Computed values

surface reaction C2H5* → CH3* + CH2* on the Si termination of HfSi(210) indexed with b < c < a by rev-vdW-DF2 (remark: not checked against measurements) -> Δ_rE for separately adsorbed species -0.07 eV
monoclinic ZrO2 (space group P21/c, monoclinic), N–Ta complex (NO–TaZr), charge -1, spin 1/2, on the O site with 4 Zr at a mean 2.21 Å, about C1 symmetry, nucleus: Zr with 6 O at 2.07 to 2.32 Å and 1 N at 2.19 Å, 3.26 Å from the atom with the most spin by PBEsol on HSE06 geometries (remark: hardly checked against measurements for such a metal; the isotropic part lacks core polarization) -> ⁹¹Zr dipolar hyperfine term T (A∥ = a_iso + 2T) 3.03 MHz
ZrHfO4 (space group Pc, monoclinic), W–vacancy complex (WHf–VZr), polar orthorhombic phase, Hf and Zr in alternate (001) planes, charge -1, spin 1/2, about C1 symmetry, nucleus: W with 7 O at 1.82 to 2.38 Å, part of the defect, 4.86 Å from the atom with the most spin by r2SCAN on HSE06 geometries (remark: this charge is never the stable one) -> net spin within the atom's Voronoi cell 0.000 electrons
bare TiO2-terminated tetragonal SrTiO3(001), etch step *TiF3 + HF(g) → *TiF3-F + H (on 1 O), where F is shared with Ti, Sr and Sr (HF splitting its H-F bond; once the site has reacted with 3 HF), 1.21 nm² slab cell by r2SCAN+rVV10 (remark: not checked against measurements) -> activation barrier from an intermediate 0.53 eV, transition-state energy relative to the separated reactants -0.55 eV
otherwise clean Ge(001)-(2×1) surface, reaction SiH2Cl* → SiHCl* + H* (decomposition of an adsorbed fragment; the group's H moves to a surface Ge atom that is bonded to its site, and its Si atom bonds to a surface Ge atom that is bonded to its site) at neighbouring atoms of two dimers in one row (Ge-SiH2Cl and Ge-Cl), in-plane supercell area 2.56 nm² by rev-vdW-DF2//r2SCAN+rVV10 (remark: not checked against measurements; a state with two lone dangling bonds may have a lower, spin-polarized form; the reference surface relaxed to a lower form) -> reaction energy (negative = exothermic) 0.51 eV
NbB2 (space group P6/mmm, hexagonal), Mn in an interstitial position (Mn_i) by PBEsol on r2SCAN geometries (remark: not checked against measurements; it pushes an atom of B off its site) -> heat of solution of Mn from bulk manganese 5.77 eV
single S atom on freestanding graphene with one O-substituted nanopore (six-carbon ring removed, all 6 rim C atoms replaced) by RPBE-D3(0) on r2SCAN+rVV10 geometries (remark: barely checked against measurements) -> deepest-site energy referenced to an adatom on the defect-free sheet -1.10 eV
Si dangling bond (backed by three O) with added H near the interface of SiO2 on Si0.75Ge0.25(001) strained to Si, at a depth of 3.6 Å in amorphous SiO2 from interface 2 by HSE06 (remark: one site in one model; shallow levels aren't counted; a lower structure may be missing) -> charge state stable throughout the band gap of Si0.75Ge0.25 0.00 e
HCHO on Ir(111) at an initial Cp coverage of 1.9 nm⁻², slab cell with a surface area of 1.61 nm² by rev-vdW-DF2 (remark: the layer has a lower arrangement that the search missed) -> minimum adsorbate–surface C–Ir distance 2.09 Å, minimum adsorbate–surface O–Ir distance 2.20 Å, intra-adsorbate C–H bond length 1.10 Å, intra-adsorbate C–O bond length 1.42 Å
O-site N with added H close to the a-Al2O3/a-InGaZnO4 interface, at a depth of 6.5 Å in amorphous InGaZnO4 from interface 1 by r2SCAN (remark: one site in one model; a metastable level in HSE06; the glass itself may hold the carrier; the passivant doesn't stay bonded at the defect; includes a wider rearrangement of the stack; an unsure charge correction; the same calculation in HSE06 missed its lab check) -> +4/+3 trap level above the valence band edge of amorphous InGaZnO4 1.07 eV
galena (PbS) (space group Fm-3m), As on Pb's site, with the pure elements as reservoirs by rev-vdW-DF2 with HSE06 band edges (remark: not checked against measurements) -> energy of defect formation with the Fermi level at the gap centre 1.50 eV, equilibrium charge state for a mid-gap Fermi level 1 e
Si(110) with an on-top H monolayer (one per top Si) plus an additional 4.8 HCl per nm², recoil ejection of Cl from the surface, 1.25 nm² slab at 0 K, outermost Cl launched along the outward normal, 1 bond to substrate Si by r2SCAN molecular dynamics (remark: not checked against measurements) -> kinetic energy left in the outward centre-of-mass motion of Cl(SiH2) once free of the surface, estimated for a recoil of 4.766 eV 0.02 eV, kinetic energy left in the outward centre-of-mass motion of Cl(SiH2) once free of the surface, estimated for a recoil of 5.028 eV 0.25 eV, kinetic energy left in the outward centre-of-mass motion of Cl(SiH2) once free of the surface, estimated for a recoil of 5.596 eV 0.45 eV, estimated residual outward kinetic energy of Cl after escape, for a recoil energy of 6.945 eV 0.63 eV
regular Ga-O bond near the interface of amorphous SiO2 on β-Ga2O3(-201), 0.0 Å into the β-Ga2O3 from interface 1, total charge 0, reaction: Ga-O + H2O → Ga-OH + H-O by r2SCAN+rVV10 + transition-state theory with a kT/h prefactor (remark: one path at one site in one model; the bonds that change differ from those named; not checked against measurements) -> log10 of the ZPE-corrected forward rate constant in s⁻¹ at 125 °C 7.9, log10 of the ZPE-corrected forward rate constant in s⁻¹ at 400 °C 10.2, log10 of the ZPE-corrected reverse rate constant in s⁻¹ at 125 °C 2.7, log10 of the ZPE-corrected reverse rate constant in s⁻¹ at 400 °C 7.1
the reaction Si3H8* → SiH3SiH2SiH2* + H* on Si-terminated NiSi2(111) precovered with 7.8 CO per nm², 1.15 nm² cell by optB88-vdW//rev-vdW-DF2 (remark: the same calculation in rev-vdW-DF2 missed its lab check on clean surfaces' barriers; the layer has a lower arrangement that the search missed; the surface itself rearranges; counts from the reactant's rearranged layer; the top may be too high, as its layer is in a higher form than the reactant's; the layer is metastable; any barrier to entering the layer is left out) -> transition-state energy referenced to the vapor-phase reactant -0.03 eV
O-site C with added H close to the a-HfO2/a-InGaZn4O7 interface, at a depth of 3.7 Å in amorphous InGaZn4O7 from interface 1 by r2SCAN (remark: one site in one model; includes a wider rearrangement of the stack; the passivant doesn't stay bonded at the defect; an unsure charge correction; not checked against measurements) -> energy released on binding a free H atom, with the defect in charge state +5 both before and after 6.60 eV
a-InGaZnO (In:Ga:Zn = 2:3:1), O atom (bonded to 3 In; 3.71 Å from the defect) at an O vacancy holding one H (charge +1; as H on metal; the missing O was bonded to 2 In and 1 Ga; nearest metals Ga at 1.9 Å, In at 1.9 Å, In at 2.5 Å, Ga at 2.9 Å and Zn at 3.0 Å) by LAK on r2SCAN geometries (remark: such values missed their lab check; a learned potential made the glass) -> NQCC C_Q for ¹⁷O 5.70 MHz
S-decorated O vacancy near the interface of amorphous Al2O3 on amorphous In3GaZn2O8, at a depth of 0.4 Å in amorphous In3GaZn2O8 from interface 1 by HSE06 (remark: one site in one model; a metastable level; the glass itself may hold the carrier; the passivant doesn't stay bonded at the defect; includes a wider rearrangement of the stack; an unsure charge correction; its depth differs with its charge; this method missed its lab check) -> +6/+5 trap level above the valence band edge of amorphous In3GaZn2O8 2.24 eV, +5/+4 trap level above the valence band edge of amorphous In3GaZn2O8 1.65 eV
Ru (space group P63/mmc), Mo-O pair (Mo on Ru's site and interstitial O), 96-site supercell, 1.89 Å apart, sharing no host neighbours, O beside 3 Ru by r2SCAN -> closest O-Ru contact 1.91 Å
adsorbed XeF2 on bare Ta(110), coverage 0.81 per nm², reacted: split into Xe (unbound) and 2 × F (on Ta), 2 Xe-F bonds opened by rev-vdW-DF2 (remark: the same calculation in r2SCAN+rVV10 missed its lab check) -> reaction energy for chemisorption from the gas, with reaction at the surface (negative = exothermic) -7.89 eV
F_O in low-density a-InGaZnO4 (5.24 g/cm³), on a fourfold-coordinated O site with Ga (1.86, 1.90 Å) and Zn (2.03, 2.27 Å) neighbors in the defect-free host by HSE06 (relaxed in HSE06) (remark: a learned potential made the glass; not checked against measurements; one site in one model; one of its charges may have a lower form; the ion has left its site, so it's more like an interstitial near a neutral vacancy; includes a lasting rearrangement of the glass) -> (+1/−1) CTL below the CBM -0.37 eV
O interstitial near the SiO2–Si(110) interface, 1.2 Å from interface 2 into the Si, q = 0: bonded to 2 Si, q = -2: bonded to 2 Si by HISS (remark: one site in one model; one charge is only metastable; its rebonding leaves an atom further out short of a bond; the same calculation in HSE06 missed its lab check) -> energy of the 0/-2 charge transition level above the valence-band maximum of silicon 2.82 eV
atom of manganese in place of silicon at the coincidence boundary between Si-terminated (111) CoSi2 and N-terminated (0001) TaN of the WC structure type, solute coverage 1 atom per 0.86 nm², 7:12 coincidence cell, 10.9° rotation, TaN strained -2.2% and -2.2% by r2SCAN (remark: not checked against measurements; an idealized interface, with no sites tried inside the TaN; a lower structure may exist; the clean interface may be only metastable) -> energy change on moving the solute from a substitutional site in bulk CoSi2 to the most stable segregation site -0.85 eV
β-Si3N4(0001) surface with 6.0 NH2 and 6.0 NH groups per nm², etch step (*N)2GeF2 + HF(g) → (*N)GeF3···*NH (HF adding across the Ge-N back bond; once the site has reacted with 1 HF; Ge in place of the reacting Si atom; the site also has a dative bond to *NH2), 1.50 nm² slab cell by RPBE//r2SCAN+rVV10 (remark: r2SCAN+rVV10 missed its lab check on barriers) -> activation energy from the adsorbed state 0.96 eV, transition-state energy relative to the separated reactants 0.38 eV, backward reaction barrier 0.28 eV
In-Ga-O in the amorphous phase (In:Ga at. ratio 1:2), O atom (neighbours Ga at 2.04 Å (which has 5 O), In at 2.14 Å (5 O), In at 2.26 Å (6 O), In at 2.26 Å (5 O); 2.24 Å from the defect) at an O vacancy (charge +2; the missing O was bonded to 3 In and 1 Ga; nearest metals In at 2.3 Å, In at 2.3 Å, Ga at 2.5 Å, In at 2.9 Å and Ga at 3.6 Å), broadening width 1 eV, energies corrected to reproduce the experimental peak in ZnO by r2SCAN with a full core hole (remark: not checked against measurements; a learned potential made the glass; includes a lasting rearrangement of the glass) -> σ_peak (O K-edge absorption, 1st of 3 peaks) 1.54 Mb, O K-edge absorption cross section at the 2nd of 3 peaks 0.62 Mb, oxygen K-edge X-ray absorption cross section at peak 3 of 3 0.39 Mb